Computed values

Formula	Space group	Case	Functional	Remark	Result	measured
Ti₂Ir	I4/mmm	-	BEEF-vdW	-	lowest Γ-point phonon frequency excluding acoustic modes (imaginary reported as negative) 170.4 1/cm	-
MoNi3	Pmmm	-	rSCAN	-	density of states within about 0.2 eV of the Fermi energy 0.973 states/eV per atom; mean carrier speed at the Fermi energy 3.076 10⁵ m/s; ΔE relative to I4/mmm 62.11 meV/atom	-
TaW	Cmme	-	r²SCAN	-	electron-phonon resistivity at 300 K 8.4 μΩ cm	-
K₃AuC₄N₄	R3c	-	r²SCAN	without LO-TO splitting	highest-frequency Γ mode without LO–TO splitting 2145 1/cm	-
MgBePb₂As₄	I-4	-	HSE	-	V/N 26.0 Å³/atom	-
Zr4Ta4CuAu3	I4mm	-	r²SCAN	-	V/N 18.8 Å³/atom	-
CsRbLi₂Br₃Cl	Amm2	-	r²SCAN	-	electron effective mass m* 0.41 m_e	-
hafnium oxide	Pmn2₁	-	HSE	-	calculated band gap Eg 5.47 eV	HfO2 (phase not stated): band gap = 5.8 eV (approximate value)
Ca₂Y₂AgAuTe₆	Amm2	+1% biaxial strain in the (001) plane	GGA-PBEsol	-	V/N 28.4 Å³/atom	-
chalcopyrite cadmium tin arsenide	I-42d	+0.8% biaxial strain in the (110) plane	DFT-LDA	-	V/N 27.4 Å³/atom	-
V₂Al₃	C2/m	-	HSE	-	V/N 14.2 Å³/atom	-
Sc₃GaN₄	Pmmm	+2.4% biaxial strain in the (010) plane, other dimensions held	r²SCAN	-	calculated band gap Eg 0.95 eV	-